r2SCAN run on MgZn3S2Te2 (P3m1, #156) finished: unit-cell parameter a = 4.121 Å, lattice parameter c = 27.06 Å
r2SCAN run on Zn4Ge4Te3Se (P3m1, #156) finished: cell volume per atom = 22 Å^3/atom
HSE06 run on Cd3SnSe4 (I-42m, #121), (100) surface, slab thickness = 15.6 Å finished: calculated minimum direct band gap = 0.631 eV
PBEsol run on Zr4ZnInC2 (P-6m2, #187), (11-20) surface, slab thickness = 8.3 Å finished: density of states within about 0.2 eV of the Fermi energy = 0.716 states/eV per atom
HSE06 run on Pt8Al (I4/mmm), (100) surface, 16.5 Å film finished: density of states within about 0.2 eV of the Fermi energy = 0.682 states/eV per atom
PBEsol run on Ba3LaO4 (C2/m), (010) surface, 3.8 Å film finished: work function = 2.2 eV
r2SCAN run on Ba2MgGa3Al4 (P-4m2, #115), neutral vacant Ga site (VGa) (5-fold site), supercell size: 30 atoms finished: average outward displacement of the defect's nearest neighbors = 0.006 Å, largest host-atom relaxation distance = 0.072 Å
r2SCAN run on Ni4AgAl5 (P4/mmm, #123), (110) surface, slab thickness = 8.1 Å finished: surface formation energy = 1.6 J/m²
PBEsol run on Sc3In2Se6 (C2/m, #12) finished: lowest q = 0 optical phonon frequency ν_opt (minus sign if imaginary) = 63.48 1/cm
LDA run on SnSi6C4Ge3 (P1) finished: density of states within about 0.4 eV of the Fermi energy = 0.145 states/eV per atom
r2SCAN+D3(BJ) run on YInSe3 (P3m1, #156) finished: hole effective mass (harmonic mean over directions) = 0.563 m0
PBEsol run on Ba2Cu2Cd2S5 (C2/m, #12), Ni-on-Cu substitution (NiCu), site fraction 1/6 finished: total spin moment per cell = 1 μ_B, largest local spin magnetic moment μ_spin = 0.598 μ_B
optB88-vdW run on tetradymite-type Bi2Te2Se (R-3m, #166), I-on-Se substitution (ISe), site fraction 1/7 finished: calculated energy gap between occupied and unoccupied states = 0.000 eV
rev-vdW-DF2 run on Sn5S2Se8 (C2/m) finished: hole effective mass (harmonic mean over directions) = 0.617 m0
HSE06 run on Ru2IrCuAl4 (P4/mmm, #123), neutral Cu antisite on the Ru site (CuRu) (site 2 of 2), supercell size: 32 atoms finished: density of states within about 0.4 eV of the Fermi energy = 0.244 states/eV per atom
HSE03 run on RhCoCu2Al6 (P3m1, #156), (11-20) surface, slab thickness = 4.1 Å finished: calculated energy band gap = 0.0 eV